Computed values

formula  case  method  remark  result
BH₂ on F-precovered Ru(0001) (11.8 F/nm²)  surface cell area 1.02 nm²  rev-vdW-DF2  this method missed its lab check on clean surfaces  reaction energy of formation from gaseous BH₃ and gaseous H₂ -1.10 eV; change in adsorption energy relative to the clean surface (positive = weaker binding) 1.20 eV
Cl on O's site in amorphous In-Ga-Zn oxide (In:Ga:Zn = 2:3:1)  at an O site originally bonded to Ga at 1.94 Å, Ga at 2.06 Å, In at 2.23 Å, In at 2.37 Å, Fermi level at the conduction band minimum, against ½Cl2 and ½O2  HISS  a learned potential made the glass; not checked against measurements; one site in one model; includes a lasting rearrangement of the glass  defect formation energy E^f[X^q] for q = -1 2.13 eV
CH₃C(CH₂)N/Mo(111)  -  r2SCAN+rVV10//rev-vdW-DF2  the same calculation in rev-vdW-DF2 missed its lab check  formation energy taking CH₄(g), NH₃(g) and H₂(g) as reference states 1.49 eV
CH3CH2CH adsorbed on Sc/Si-terminated ScSi(010) (axes c < a < b)  -  optB88-vdW//rev-vdW-DF2  the same calculation in rev-vdW-DF2 missed its lab check  reaction energy of formation from gaseous CH₄ and gaseous H₂ 2.31 eV
interstitial Cl in amorphous In-Zn oxide (In:Zn = 5:1)  at a site where it rests at charge -1 as a chloride ion, with Cl bonded to In at 2.55 Å, In at 2.89 Å, Fermi level at the conduction band minimum, against ½Cl2  HSE06 (relaxed in HSE06)  a learned potential made the glass; not checked against measurements; one site in one model  defect formation energy E^f[X^q] for q = -1 -0.60 eV
CH3CHCH3 adsorbed on Si-terminated C54-TiSi2(111)  -  r2SCAN+rVV10//rev-vdW-DF2  the same calculation in rev-vdW-DF2 missed its lab check  reaction energy of formation from gaseous CH₄ and gaseous H₂ 1.59 eV
N/Ti-terminated TiN(100) with adsorbed Ti(NH₂)(HI)  -  RPBE//rev-vdW-DF2  the same calculation in rev-vdW-DF2 missed its lab check; some starts fell apart, so it may be short-lived  ΔE_form (ref. Ti(s), HI(g), NH₃(g), H₂(g)) 0.44 eV
an interstitial O2 molecule in amorphous In-Ga-Zn oxide (In:Ga:Zn = 1:3:2)  at a site beside a void where it rests at charge 0 as a triplet O2 molecule, with O bonded to In at 2.39 Å, and O bonded to Zn at 2.41 Å, Fermi level at the conduction band minimum, against O2 gas  HSE06  a learned potential made the glass; not checked against measurements, and a related check on crystals missed; without dispersion; one site in one model  defect formation energy E^f[X^q] for q = 0 1.72 eV; defect formation energy E^f[X^q] for q = -1 0.47 eV; defect formation energy E^f[X^q] for q = -2 -0.39 eV